Simulation summary

isolated neutral He–Mo atom pair, lowest state found, impact parameter b = 0, vs. E_cm / scalar-relativistic CCSD(T) (remark: not checked against measurements) / apsis of the collision at 1 eV 1.829 Å / apsis of the collision at 3 eV 1.489 Å / apsis of the collision at 10 eV 1.162 Å / apsis of the collision at 30 eV 0.901 Å / apsis of the collision at 100 eV 0.637 Å / apsis of the collision at 300 eV 0.4432 Å
O vacancy with 2 F added, near the interface between amorphous SiO₂ and the amorphous InGaZnO₄ beneath it (model 2), 1.2 Å into the a-InGaZnO₄ from interface 1 / HSE06 (remark: one site in one model) / total spin moment in charge state 0 0.00 Bohr magnetons